Calculated properties

1. Ti6BAs2 (P-62m): MACE-MPA-0 (machine-learned potential) volume 15 Å³/atom
2. lanthanum rhodium germanide (La2Rh3Ge) (R-3m), -1.5% (0001) biaxial strain: WC density of states within about 0.2 eV of the Fermi level 0.538 states/eV per atom
3. yttrium aluminum arsenide (Y3AlAs4) (R3m): SevenNet-0 (machine-learned potential) lowest optical phonon at the zone centre (negative if imaginary) 25.97 cm⁻¹
4. YB2C2 (I4/mcm): PET-MAD-S 1.6 (machine-learned potential) energy of formation -0.6 eV/atom